Crystal	Symmetry	Case	Method	Result
MgZnO2	Pmmn	-0.75% biaxial strain in the (100) plane	PET-OMat-S (machine-learned potential)	volume per atom 9.8 Å^3/atom
Ti2Ir2RhPt3	Fmmm	-	r2SCAN	DOS within ~0.4 eV of EF 0.494 states/eV per atom; Γ-point frequency of the computational cell's topmost phonon branch 237.7 1/cm; energy relative to the composition-weighted average of TiIrPt2 and TiIrRh2 in their P4/mmm forms -21.79 meV per atom
Na2LiInBr2Cl4	P1	+0.8% uniaxial strain along [100]	PBEsol	volume per atom 26.5 Å^3/atom
MgCdZn2Te4	I-4	-	PBEsol	longitudinal wave speed cL in a polycrystal 3.570 km s⁻¹; aggregate shear-wave velocity VS 1.814 km s⁻¹; elastic Debye temperature θD 193.3 K